Computed values

Calculations on fresnoite-type Rb2V3O8 with r2SCAN+U yield an effective valence band density of states (300 K) of 4e+20 cm⁻³, an energy offset ΔE to the next same-spin valence band of 0.00 eV and a separation of the valence-band edges of the two spin channels of 2.03 eV. Calculations on C6H14Ge3N2O6 (P21212) with r2SCAN+rVV10 yield an occupation n_4p per Ge atom of 1.0, a barycentre of the filled part of the Ge 4p band referenced to the valence band edge Ev of -3.96 eV, an occupation n_2p per C atom of 2.9, a barycentre of the filled part of the C 2p band referenced to the valence band edge Ev of -5.15 eV, an occupation n_2p per O atom of 5.0 and a barycentre of the filled part of the O 2p band referenced to the valence band edge Ev of -2.03 eV. Calculations on ScTaCoRu (F-43m) with DFT (r2SCAN) yield a mean net atomic charge of Sc from Bader analysis of 1.53 e, a mean net atomic charge of Ta from Bader analysis of 0.94 e, a mean net atomic charge of Co from Bader analysis of -0.78 e and a mean net atomic charge of Ru from Bader analysis of -1.69 e. With r2SCAN+rVV10, we obtain for FrMgI3 (P6_3/mmc) a shear elastic modulus of 6.4 GPa, a Young's modulus (Y) of 16.8 GPa, a transverse contraction ratio of 0.32, a volumetric mass density of 5.12 g/cm^3, a bulk modulus −V(∂P/∂V) of 15.2 GPa and a universal anisotropy index (5G_V/GR + KV/KR − 6) of 3.6. With DFT (r2SCAN), we obtain for Ni2Sb (P4/nmm) a ΔHf of -0.1 eV per atom. Experiment gives Li2UO4 (Pnma) a formation enthalpy of -1968.2 kJ/mol (298.15 K). Calculations on Li2UO4 (Pnma) with DFT (r2SCAN) yield an E_hull of 0.0 meV atom⁻¹, an E_coh of 5.77 eV per atom, a volumetric mass density of 6.44 g/cm^3 and a formation energy per atom including spin-orbit coupling of -2.952 eV per atom. Calculations on Fe4Ni5Pt (C2/m) with DFT (r2SCAN) yield a Pt local moment of 0.37 μB. Calculations on Ca2MnCr2O8·2H2O (P-1) with r2SCAN+U yield an electron effective mass m* of 13.00 mₑ. Calculations on Cs3InCl4 (Cmcm) with r2SCAN+rVV10 yield a ΔHf of -2.0 eV per atom. With DFT (r2SCAN), we obtain for Pd2NbIn (P4/mmm) an EFG Vzz (Pd) of 2.86 ×10²¹ V/m², a η of the EFG at Pd of 0.00, an absolute value of the nuclear quadrupole coupling constant of palladium of 45.6 MHz, a frequency of the uppermost Pd NQR line of 13.7 MHz, an EFG Vzz (Nb) of 0.01 ×10²¹ V/m² and an EFG Vzz (In) of -2.85 ×10²¹ V/m². With DFT (r2SCAN), we obtain for ZrSn2 (P6_222) a λ_dip (reflectance) of 580 nm and a reflectivity at the dip of 53 %. With r2SCAN+rVV10, we obtain for W3MoSe4S4 (P3m1) an occupation n_3p per S atom of 4.3 and a barycentre of the filled part of the S 3p band referenced to the valence band edge Ev of -4.24 eV. With hybrid DFT (HSE06), we obtain for PdAu4In2 (Cmmm) a theoretical electronic band gap of 0.0 eV. Calculations on LaIrIn2 (Cmcm) with DFT (r2SCAN) yield a partial DOS of La 5d states at EF per eV and La atom of 0.57, a partial DOS of La 4f states at EF per eV and La atom of 0.071, a partial DOS of Ir 5d states at EF per eV and Ir atom of 0.31, a partial DOS of In 5s states at EF per eV and In atom of 0.055 and a partial DOS of In 5p states at EF per eV and In atom of 0.30. With DFT (r2SCAN), we obtain for Pd5AuIn2 (Pbam) a worst-axis resistivity scaling figure of merit ρ0 × λ of 18.4 ×10⁻¹⁶ Ω m². With r2SCAN+rVV10, we obtain for Cs3Er2PuS6 (C2/m) a net moment of the non-4f electrons of 5 μB per formula unit and a magnetic polarization J with 4f moments omitted of 0.17 T.